Computed values

At the rev-vdW-DF2//r2SCAN+rVV10 level, the reaction Mn* + 2 Cl* + 2 Hacnac(g) → Mn vacancy + Mn(acnac)2(g) + 2 HCl(g) (acnac = 4-iminopent-2-en-2-olate) at a top Mn atom (originally bonded to 5 Cl) on MnCl2(10-14) slab (surface area of 1.58 nm² per cell) (remark: r2SCAN+rVV10 missed its lab check on which materials etch; a structure isn't fully relaxed; another spin state is close in energy) shows an energy of the overall reaction per atom removed of 2.14 eV.
According to harmonic transition-state theory on r2SCAN+rVV10//rev-vdW-DF2, the reaction Ru(CH3)Cp(CO)2* + O* → Ru(CH3)Cp(CO)* + CO2* on Ru(0001) precovered with 10.1 O per nm² (in-plane cell area 1.59 nm²) (remark: the same calculation in rev-vdW-DF2 missed its lab check on clean surfaces' barriers; the barrier may be too high, as the path starts above the reactants' lowest state; the barrier may be too low, as DFT didn't follow the whole path; DFT didn't follow the whole path; may be too fast, as any rise to the separated fragments isn't counted) has a log10 of the forward rate coefficient in s⁻¹ per surface site at 200 °C, for unit coverages of the reactants of -9.1, a log10 of the forward rate coefficient in s⁻¹ per surface site at 300 °C, for unit coverages of the reactants of -5.0 and a log10 of the forward rate coefficient in s⁻¹ per surface site at 400 °C, for unit coverages of the reactants of -2.1.